Calculated properties

When an O atom (bonded to 2 Ga and 2 Zn; to 2 Ga and 1 Zn without the defect; 2.39 Å from the defect) at interstitial H (charge -1; as H on metal; nearest metals Ga at 1.5 Å, Ga at 2.4 Å, Ga at 2.6 Å, Ga at 3.0 Å and Ga at 3.1 Å) in amorphous Ga-Zn oxide (Ga:Zn = 5:1) is calculated with LAK on r2SCAN geometries (remark: such values missed their lab check; a learned potential made the glass; usually not the lowest form at this charge), the ¹⁷O quadrupole coupling constant (C_Q) is -3.80 MHz.

When Ba on Hf's site next to interstitial H in monoclinic HfO2 in P21/c (net spin 0 μB at charge +1 and 1 μB at charge 0) is calculated with r2SCAN meta-GGA (remark: one charge is never the lowest (negative U); the host also self-traps holes; such energies were too low in their lab check), the E_opt (vertical), hole photoionization to the valence band from charge +1 is 4.22 eV.

We ran HSE06 on r2SCAN geometries on chromium on the gallium sublattice at the Ga core of an undissociated 60° perfect dislocation in gallium arsenide in F4̄3m, #216 (Burgers vector 1/2⟨110⟩, line along ⟨110⟩, glide plane (111), core structure: glide set, with a 5/7 ring and a single period, one defect per 16.0 Å of line) (remark: not checked against measurements) and found that its most stable charge state at the dislocation core with the Fermi level at mid-gap is -1 e, its lowest-formation-energy charge state in the bulk crystal, E_F at midgap is -1 e, its charge transition level ε(+1/0) in the bulk, relative to the VBM is 0.09 eV and its charge transition level ε(0/-1) in the bulk, relative to the VBM is 0.62 eV.

When a single Pt adatom at a B step (with a triangular microfacet) of Ag(111) is calculated with transition-state theory on RPBE with r2SCAN+rVV10's prefactor (remark: the same calculation in r2SCAN+rVV10 missed its lab check on barriers; the adatom is metastable, as it's lower once it enters or rearranges the surface; the prefactor is assumed, and may be tenfold off; only a scale, as the barrier is under 3 kT), the per-path rate constant for interlayer exchange down the step at 25 °C is 9.8e+11 s⁻¹, the per-path rate constant for interlayer exchange down the step at 100 °C is 1e+12 s⁻¹, the per-path rate constant for interlayer exchange down the step at 250 °C is 1.1e+12 s⁻¹ and the per-path rate constant for interlayer exchange down the step at 400 °C is 1.1e+12 s⁻¹.

We ran r2SCAN meta-GGA on a Zn atom (with a share of the trapped electrons; neighbours O at 1.99, 1.99 and 2.02 Å; nearest metal Zn at 2.43 Å; 1.76 Å from the defect) at an O vacancy holding one H (charge -1; as H on metal; the missing O was bonded to 4 Zn; nearest metals Zn at 1.8 Å, Zn at 1.8 Å, Zn at 2.0 Å, Zn at 2.2 Å and Ga at 3.1 Å) in non-crystalline Ga-Zn oxide of metal composition Ga:Zn = 1:2 (remark: not checked against measurements; a learned potential made the glass; it may ionize in a larger cell; metals trap two of the electrons, and in HSE06 such forms are almost never as stable as charge +1; without the cell's charged background, about 0.2 eV higher per unit of positive charge; with the core hole its sign may differ) and found that its Zn 1s binding energy shift in the initial-state approximation, relative to the Zn mean in the pristine film is 0.25 eV and its change in the atom's initial-state Zn 1s binding energy on introducing the defect is 0.39 eV.

We ran HSE06 hybrid DFT on an O vacancy near the interface of HfO2/SiO2 on Si(001) (0.9 Å into the amorphous HfO2 from interface 3, the second interface of SiO2 with HfO2, at a site bonded to 2 Hf + 1 Si) (remark: one site in one model; one charge is only metastable; this method missed its lab check) and found that its thermodynamic charge-state transition energy (+1/0) from the top of the silicon valence band is -0.28 eV, its energy from the +1/0 defect level up to the conduction band minimum of silicon is 1.41 eV, its +1/0 trap level above the valence band edge of amorphous HfO₂ is 2.93 eV, its conduction band minimum of amorphous HfO₂ minus the (+1/0) charge transition level is 2.62 eV, its +1/0 trap level above the valence band edge of amorphous SiO₂ is 3.57 eV and its conduction band minimum of amorphous SiO₂ minus the (+1/0) charge transition level is 3.90 eV.

When an added F atom (bonded to 1 Zr at 2.12 Å and 1 Hf at 2.12 Å with an angle of 122°; 0.4 Å into the orthorhombic Hf0.5Zr0.5O2 from the interface) at an O vacancy with added F (charge +1; 0.4 Å into the orthorhombic Hf0.5Zr0.5O2 from the interface) in a stack of orthorhombic Hf0.5Zr0.5O2(100) on amorphous SiO2 is calculated with HSE06 hybrid DFT (remark: one small model of the interface; the alloy is an ordered stand-in), the net charge on F from ground-state IAO population analysis is -0.50 e.

When a near-interfacial C DB (three back bonds to Si) with added Cl in a stack of Al₂O₃ on (0001)-face 4H-SiC (1.0 Å into the 4H-SiC from its (0001̄) carbon-face interface with Al₂O₃ (interface 2)) is calculated with HSE06 hybrid DFT (remark: one site in one model; involves a charge that breaks a bond of the interface's own), the net spin magnetic moment in charge state -2 is 0.00 μ_B, the shortest bond length of the Cl atom, to C, charge state -2 is 1.789 Å and the atomic charge of Cl in the intrinsic atomic orbital basis, charge state -2 is 0.13 e.

When an interstitial Cl atom (Clᵢ) in zirconium disilicide in Cmcm, #63 (alternative low-energy site, Cl kicks out a host Si atom and occupies its site, coordinated by 2 Zr and 7 Si, 0.58 Å from the nearest ideal Si position, with host Si displaced off-lattice) is calculated with r2SCAN meta-GGA, the shortest chlorine-zirconium distance is 2.45 Å and the shortest chlorine-silicon distance is 2.57 Å.

When the band of the C-C stretch of CH3 bonded to C (one mode per cell) at the reacting site after the step O-SiMe3* + AlMe2(OiPr) → O-AlMe(OiPr)* + SiMe4 (earlier: SiMe3(NMe2) binds at O-H and loses NMe2 as HNMe2) on (101)-oriented alpha-cristobalite SiO₂ with 4.9 Q3 Si-OH surface sites per nm² (simulation cell of 1.6 nm²) is calculated with rev-vdW-DF2 (remark: not checked against measurements; the product may have lower forms), the IR intensity per cell with the field normal to the surface is 0.2 km/mol.

We ran ωB97M-V//ωB97X-D3(BJ) on the gas-phase dissociative ionization e⁻ + NbCl5(NMe3) → NbCl5⁺ + NMe3 + 2 e⁻ (remark: not checked against measurements) and found that its thermochemical onset at 0 K is 11.17 eV.

When the band of the bend of OH bonded to two Al (mixed with the bend of OH bonded to two Al and Mo; the 4th highest in wavenumber of 7 such; one mode per cell) at the reacting site before the step O-H* + (O)2MoF4* → (O)3MoF3* + HF (earlier: MoF6 binds at O-H and loses F as HF, then the grafted group loses F as HF to another O-H) on OH-terminated α-Al₂O₃(0001) with 15.3 bridging OH nm⁻² (simulation cell of 1.4 nm²) is calculated with r2SCAN+rVV10, the contribution of the assigned motion to the band is 43 %.

We ran r2SCAN ΔSCF on HSE06 geometries on an O atom (bonded to 1 H at 0.96 Å, 1 Ga at 2.17 Å, 1 Zn at 2.19 Å and 1 In at 2.28 Å; bonded to the added H; 1.0 Å into the amorphous InGaZnO4 from the interface) at an O vacancy with added H and F (charge +2; 0.1 Å into the amorphous Al2O3 from the interface) in a stack of non-crystalline Al₂O₃ layer over a non-crystalline InGaZnO₄ underlayer (remark: atoms' shifts narrowly missed their lab check; one small model of the interface; includes a wider rearrangement of the stack) and found that its O 1s binding energy shift relative to the average inside the defect-free amorphous InGaZnO₄ is 2.04 eV.

We ran HSE06 on r2SCAN geometries on cubic SrTiO₃ (Pm-3m) with Si/(Si+Ti) = 6.25% (1.0×10²¹ cm⁻³) (neutral dopants in a periodic supercell, undoped r2SCAN lattice parameters, without SOC) (remark: this method missed its lab check) and found that its calculated ΔE_g on doping (host-like band edges) is -0.027 eV.

We ran transition-state theory with Eckart tunneling on PW6B95-D3(BJ)//ωB97X-D3(BJ) on the gas-phase oxidative addition Ru(Me-amd)2(CO) + HI → RuH(Me-amd)2I(CO) (Me-amd: N,N'-dimethylacetamidinate) (remark: the same calculation in ωB97M-V missed its lab check on rates; in ωB97M-V at 300 °C it's limited by collisions, so only an upper bound; overstated, as the saddle lies below the reactants; may be far slower at low pressure) and found that its log10 of the high-pressure-limit rate constant (cm³ molecule⁻¹ s⁻¹) at 100 °C is -9.6, its log10 of the high-pressure-limit rate constant (cm³ molecule⁻¹ s⁻¹) at 200 °C is -9.6, its log10 of the high-pressure-limit rate constant (cm³ molecule⁻¹ s⁻¹) at 300 °C is -9.7 and its log10 of the high-pressure-limit rate constant (cm³ molecule⁻¹ s⁻¹) at 400 °C is -10.1.

When AlH₃Cl_ads → AlH₃_ads + Cl_ads on aluminum-terminated NiAl(100) is calculated with optB88-vdW//rev-vdW-DF2 (remark: the same calculation in rev-vdW-DF2 missed its lab check), the reaction barrier measured from the adsorbed reactant is 0.29 eV.

When one Ni atom inserted into a silicon-rich a-SiN:H network containing 13% hydrogen (charge state q = -1, electron chemical potential at midgap, average over the cells' most stable sites) is calculated with DD-PBE0 on r2SCAN geometries (remark: not checked against measurements; the glass is a bond-switching model; charge or spin leaves the guest in some cells), the incorporation energy relative to an isolated Ni atom is -1.95 eV.

We ran r2SCAN meta-GGA on ordered Co-for-Ru substitution (1 per 16 Ru sites) in ruthenium in P6₃/mmc, #194 (electrically neutral P6̄m2 cell of Ru₁₅Co, tensile test along [0001], fully relaxed apart from the imposed strain) and found that its bond length d of the most stretched Ru–Ru pair at a tensile strain of 0% is 2.631 Å, its bond length d of the most stretched Ru–Ru pair at a tensile strain of 1% is 2.645 Å, its bond length d of the most stretched Ru–Ru pair at a tensile strain of 2.5% is 2.668 Å, its bond length d of the most stretched Ru–Ru pair at a tensile strain of 5% is 2.708 Å, its bond length d of the most stretched Ru–Ru pair at a tensile strain of 7.5% is 2.762 Å and its bond length d of the most stretched Ru–Ru pair at a tensile strain of 8.8% is 2.822 Å.

We ran rev-vdW-DF2 on r2SCAN+rVV10 geometries on the reaction Sn-O + H2O → Sn-OH + H-O of one molecule with one Sn-O bond in amorphous ZnSnO3 (at one 2.15 Å bond picked for a low transition state, with the attacked Sn bonded to 6 O, and the leaving O to 2 Sn and 1 Zn at angles of 102° and 103° to the bond) (remark: barely checked against measurements; a learned potential made the glass; other bonds change too; probably about 0.2 eV too low, to judge by coupled cluster on molecules; the search is unsure in glasses with a metal; the attacked bond doesn't fully break) and found that its E(TS) − E(free molecule) − E(empty glass) is 0.54 eV and its E_TS − E(lowest state of the molecule beside the bond) is 0.71 eV.

We ran r2SCAN molecular dynamics on one impact of a neutral 50 eV Xe atom on bare Si(100)-p(2×2) surface with asymmetric dimers (perpendicular incidence, nominal impact point 0.1 Å from the topmost Si, incidence axis 0.10 Å from Si in the top layer and 1.82 Å from Si 1.4 Å below that layer, T_s = 0 K, depth zero at the host's topmost atom and increasing into the bulk) (remark: one trajectory, not a mean) and found that its slab kinetic energy at 1.3 fs is 0.00 eV, its slab kinetic energy at 8.9 fs is 0.00 eV, its slab kinetic energy at 16.5 fs is 0.02 eV, its slab kinetic energy at 24.2 fs is 0.27 eV, its slab kinetic energy at 32.2 fs is 4.33 eV and its slab kinetic energy at 34 fs is 7.10 eV.

We ran HSE06 hybrid DFT on the complex formed by Be substituting for Ga and Ge substituting for Ga (Be_Ga–Ge_Ga) in β-gallium oxide (charge +1, spin 1/2, on the Ga site with 4 O at a mean 1.84 Å and the Ga site with 4 O at a mean 1.84 Å, about C1 symmetry, nucleus: O with 1 Be at 1.60 Å and 2 Ga at 1.84 to 1.95 Å, 2.65 Å from the atom with the most spin) and found that its ¹⁷O principal hyperfine coupling constant (smallest in magnitude) is 0.80 MHz, its ¹⁷O HFC principal value A_ii (second largest in magnitude) is 0.98 MHz, its ¹⁷O A-tensor eigenvalue of largest magnitude is -15.2 MHz and its core contribution to the ¹⁷O Fermi contact term is 4.27 MHz.

When the reaction AsH3(g) → AsH2* + H* (dissociative adsorption; AsH2 goes to the Ge atom and H to the P atom) at the two atoms of one dimer (bare Ge and bare P) on adsorbate-free Ge(001)-(2×1) (surface supercell of 2.56 nm²) is calculated with r2SCAN+rVV10, the transition-state interatomic distance of the As–Ge bond made in the reaction is 2.49 Å, the transition-state interatomic distance of the H–P bond made in the reaction is 1.91 Å, the transition-state interatomic distance of the As–H bond broken in the reaction is 1.69 Å and the lower limit of the transition-state imaginary frequency is 920 cm⁻¹.

When H₂_ads → 2 H_ads on Mo(321) ((CH₃)₃CN precoverage = 3.0 nm⁻²) (A = 1.67 nm²) is calculated with r2SCAN+rVV10//rev-vdW-DF2 (remark: the same calculation in rev-vdW-DF2 missed its lab check on clean surfaces' barriers; the layer has a lower arrangement that the search missed; the layer rearranges into a higher form than its reference, and a lower one may exist; the search may have missed a lower arrangement of the layer; the clean surface's cell may differ in width; the top lies below the separated reactants or products), the transition-state destabilisation relative to the clean surface, both energies referenced to the gas (positive = less stable) is 0.27 eV.

When the substitution step from [TeF₂(OH)₂(H₂O)] + HF to [TeF₃(OH)(H₂O)] + H₂O in water is calculated with ωB97M-V/SMD//B3LYP-D4 with 12 explicit outer waters (remark: not checked against measurements, and ωB97M-V/SMD's mean absolute error on binding constants is 2.5 log units), the decimal logarithm of the equilibrium constant K at 25 °C is -0.4 and the Δ_rG° at 25 °C is 2.4 kJ/mol.